Simulation summary

A free-standing [100] NW (diameter 0.8 nm) of Al$_{2}$Cu [I4/mcm] (wire stoichiometry Al$_{14}$Cu$_{7}$, 21-atom 1D unit cell, axial current, 300 K, resolved by projection on spheres around the atoms) was studied in r²SCAN, where its relative contribution of under-coordinated atoms to the ballistic conductance equals 82.0 %. Within GGA-PBEsol, Cl substituted for Ti at the (101) twin boundary in TiSi$_{2}$ (C54 structure) (1.24 at./nm² of solute, a < b < c) (remark: not checked against measurements) is found to have an energy of segregation from the same kind of site in bulk TiSi$_{2}$ to the most stable site (negative if bound) of -0.34 eV. the gas-phase reaction WCl4(OH)2 → WCl4(OH) + OH was studied in CCSD(T)//PBE0-D3(BJ) (remark: not checked against measurements), where its enthalpy of bond dissociation at 298 K equals 290.8 kJ mol⁻¹. Within transition-state theory on optB88-vdW//r2SCAN+rVV10, the reaction [C2H5O]* + Mo(NtBu)2(NMe2)2 → NMe2* + [C2H5O]Mo(NtBu)2(NMe2) (Mo(NtBu)2(NMe2)2 = bis(tert-butylimido)bis(dimethylamido)molybdenum) at a full inhibitor layer of ethanol (bound by EtOH → C2H5O* + ½ H2; 6.7 per nm²), less one molecule per cell, on W (110), bare (1.48 nm² slab cell, gas phase at 10 Pa) (remark: not checked against measurements; a higher saddle may lie on the way; an inhibitor lifts off the surface, over an unknown barrier; an unconfirmed saddle; the reference layer relaxed to a lower form; with estimated vibrations) is found to have a log10[k(250 °C)/s⁻¹] for the adsorbed precursor state reacting of -21.4.